{"formula": "CuNa2S4Sb", "sg": "Pmm2, no. 25", "xc": "BEEF-vdW", "net magnetization [μ_B/atom]": 0.12}
{"formula": "Co5CuAl4", "sg": "P4/mmm", "case": "at 5 GPa", "xc": "PBEsol+SOC", "net magnetization [μ_B/atom]": 0.07}
{"formula": "F6IrMg", "sg": "R-3, no. 148", "xc": "HSE06", "net magnetization [μ_B/atom]": 0.12}
{"formula": "Cl6CsMnSc", "sg": "P312, no. 149", "case": "with the lattice vectors of CsScMnBr6", "xc": "PBEsol", "net magnetization [μ_B/atom]": 0.56}